Simulation summary

Q: What does r2SCAN on r2SCAN+rVV10 geometries give for a surface N atom (bonded to 2 H, and to N of the adsorbate; accepting an H bond from N; 0.7 Å above the adsorbate-free surface's top heavy atom) beside reacted NH (turned into H3N2 (with NH2 from the slab, on Si)) on β-Si₃N₄(0001) termination carrying 6.0 NH₂ + 6.0 NH per nm² (coverage 0.67 × 10¹⁴ cm⁻²) (remark: other products may be lower)?
A: The Q_Bader of N (ground state) is -0.82 e and the q_Bader(N) with the core hole (hole charge included) is -0.94 e.